DFT results

Ag2BeSiTeSe3 [P1, #1] by HSE → atomic volume 23.7 Å3/atom
ScZr<sub>2</sub>Zn<sub>6</sub> [P6/mmm] by PET-MAD-S 1.6 (machine-learned potential) → atomic volume 17.0 Å3/atom